| compound | system | theory | remark | result |
|---|---|---|---|---|
| α-cristobalite SiO2(101) with 4.9 single silanols per nm² | band of the O-H stretch of hydrogen-bonded OH bonded to Si (the lower in wavenumber of 2 such; one mode per cell) at the reacting site after the step O-HfCl3* + glycol → O-HfCl2(OCH2CH2OH)* + HCl (earlier: HfCl4 binds at O-H and loses Cl as HCl), 1.6 nm² cell | r²SCAN+rVV10 | such values missed their lab check in r2SCAN+rVV10; the product may have lower forms | harmonic vibrational wavenumber ν̃ 3261 cm^-1; ω_harm (D in place of H) 2379 cm^-1 |
| zinc-blende InP | complex of a Si dopant on an In site and a P vacancy defect (Si(In)–Vac(P)), charge +1, Cs symmetry, local vibrational mode: the highest of 5 | PBEsol at r²SCAN's lattice | - | vibrational wavenumber in the harmonic approximation using a cell with 64 sites and a single k point 414 cm^-1 |
| a-InGaZnO4 (6.9 OH/nm²) | gain peak (mostly the O-H stretch of hydrogen-bonded OH bonded to Ga and In) in the infrared difference spectrum (after less before, reacting groups only, field normal to the surface, 20 cm-1 line width) of the step O-H* + HfCl4 → O-HfCl3* + HCl, 1.2 nm² cell | r²SCAN+rVV10 | such values missed their lab check in r2SCAN+rVV10; one small patch, and a learned potential made the glass; the product may have lower forms | harmonic vibrational wavenumber ν̃ 3249 cm^-1 |
| clean Ru(0001) | band of the in-plane vibration of H bonded to three Ru (the lower in wavenumber of 2 such; 3 modes per cell) at the reacting site before the step SiH2* → SiH* + H* (earlier: SiH4 dissociates at its bond to H, then the fragment gives H to the face), 1.0 nm² cell | rev-vdW-DF2 | such values missed their lab check in r2SCAN+rVV10; one H had left the Si atom beforehand, which the equation doesn't show | intensity-weighted ⟨ν̃_harm⟩ 663 cm^-1 |